Calculated properties

According to r2SCAN+rVV10, BaIrBi3 (Pmn21) has a mean Bader basin volume (Ba) of 27.2 Å³, a mean Bader basin volume (Ir) of 26.1 Å³ and a mean Bader basin volume (Bi) of 32.2 Å³.
According to r2SCAN+rVV10, VBr4F6 (No. 14) has a net moment of 0.09 μB/atom.
At the DFT-r2SCAN level, LaY2Zn4Si4 (No. 71) shows a mean Bader charge (La) of 1.40 e, a mean Bader charge (Y) of 1.66 e, a mean Bader charge (Zn) of -0.27 e and a mean Bader charge (Si) of -0.91 e.
According to DFT-r2SCAN, Y2C2Te (No. 15) has a wavelength (dip in reflectance) of 510 nm and a reflectance (dip in reflectance) of 27 %.
At the r2SCAN+U level, NaYMnWO6 (No. 4) shows a net moment of 0.00 μB/atom.
According to r2SCAN+rVV10, La3PtNTe (No. 11) has a reflectance (450 nm) of 29 %, a reflectance (550 nm) of 25 %, a reflectance (633 nm) of 21 % and a reflectance (650 nm) of 21 %.
At the DFT-r2SCAN level, Sc5Sn3Si (P63/mcm) shows an elastic constant (C11) of 157 GPa, an elastic constant (C12) of 45.8 GPa, an elastic constant (C13) of 38.7 GPa, an elastic constant (C33) of 131 GPa and an elastic constant (C44) of 55.9 GPa.
At the DFT-r2SCAN level, NaBaRh4P4 (No. 65) shows a permittivity at 633 nm (ε1) of 4.1 and a permittivity at 633 nm (ε2) of 9.2.
At the r2SCAN+U level, Mg2FeV3O11 (P-1) shows a nearest neighbours (V–O) of 1.62 Å, a nearest neighbours (Mg–O) of 1.93 Å and a nearest neighbours (Fe–O) of 1.97 Å.
At the DFT-HSE06 level, Tl2CeOs3O12 (No. 166) shows a calculated band gap of 0.00 eV.
At the r2SCAN+U level, TiVO4 (No. 31) shows a mean Bader basin volume (Ti) of 6.9 Å³, a mean Bader basin volume (V) of 7.0 Å³ and a mean Bader basin volume (O) of 13.4 Å³.
According to DFT-r2SCAN, PdAg2Au8 (No. 12) has an elastic constant (C11) of 193 GPa, an elastic constant (C12) of 135 GPa, an elastic constant (C13) of 116 GPa, an elastic constant (C22) of 169 GPa, an elastic constant (C23) of 136 GPa and an elastic constant (C33) of 187 GPa.